Simulation summary

Within r2SCAN, Ba1 Nd2 O4 (Pnma, #62) is found to have a one-dimensional r.m.s. amplitude of vibration of barium atoms at 0 K of 0.037 Å, a one-dimensional r.m.s. amplitude of vibration of neodymium atoms at 0 K of 0.032 Å and a one-dimensional r.m.s. amplitude of vibration of oxygen atoms at 0 K of 0.061 Å.